Task: estimate the r²SCAN+rVV10 result for PaHCl (space group R-3m).
Answer: nearest neighbours (H–H) 2.27 Å, nearest neighbours (Pa–H) 2.28 Å and nearest neighbours (Pa–Cl) 2.82 Å

Q: What does r²SCAN+rVV10 give for In2ZnTe3Se (space group P1)?
A: The electrons per atom (filled shells, Zn 3d) is 10, the band centre from the valence band top (filled shells, Zn 3d) is -6.81 eV, the electrons per atom (filled shells, In 5s) is 1.1, the band centre from the valence band top (filled shells, In 5s) is -5.99 eV, the electrons per atom (filled shells, In 5p) is 1.7 and the electrons per atom (filled shells, Te 5s) is 1.8.

Q: What does r²SCAN give for SnPaMn4S8 (space group R3m)?
A: The nearest neighbours (Mn–S) is 2.36 Å, the nearest neighbours (Sn–S) is 2.50 Å and the nearest neighbours (Pa–S) is 2.63 Å.

Task: estimate the r²SCAN result for Co2ZrSiB (space group I4mm).
Answer: unscreened plasma energy of free electrons 4.43 eV, least unscreened plasma energy over polarisations 3.70 eV, lowest plasmon 18.56 eV, plasmonic quality −ε1/ε2 at 633 nm 0.11, sunlight absorbed by an opaque piece 44 % and daylight through a 10 nm film 30 %

Q: What does r²SCAN give for Ti2Hf4C3S3 (space group C2/c)?
A: The mean Bader charge (Hf) is 1.89 e, the mean Bader charge (Ti) is 1.61 e, the mean Bader charge (C) is -2.21 e and the mean Bader charge (S) is -1.39 e.

Q: What does r²SCAN give for Sn4Rh2Mg (space group R-3m)?
A: The calculated band gap is 0.00 eV.

Task: estimate the r²SCAN result for SnTi4Se8 (space group R-3m).
Answer: magnetisation 0.072 T and spin polarisation at Fermi level 85 %

Task: estimate the r²SCAN+U+rVV10 result for Cd2MnI6 (space group P-31m).
Answer: volume 35.3 Å³/atom

Q: What does r²SCAN+U give for Co2NdBaO5 (space group P4/mmm)?
A: The net moment without 4f moments is 0.00 μB per formula unit.

Task: estimate the r²SCAN result for CaCu5-type Cu5Sr (space group P6/mmm) (remark: metallic, and in good metals electrons carry most of the heat).
Answer: electronic thermal conductivity by Wiedemann Franz at 300 K 71 W/(m K), bulk over shear modulus 2.72, longitudinal sound speed 4.38 km/s, transverse sound speed 2.17 km/s, mean sound speed 2.44 km/s, Debye temperature 290 K and minimum lattice thermal conductivity 0.77 W/(m K)

Task: estimate the r²SCAN+rVV10 result for Bi3YLa2 (space group P-3m1).
Answer: elastic constant (C11) 95.8 GPa, elastic constant (C12) 28.4 GPa, elastic constant (C13) 41.5 GPa, elastic constant (C33) 82.9 GPa, elastic constant (C44) 46.5 GPa and elastic constant (C14) 18.4 GPa

Q: What does GW (G0W0@r²SCAN) give for MoKCs2F6 (space group Fm-3m)?
A: The calculated band gap is 5.96 eV.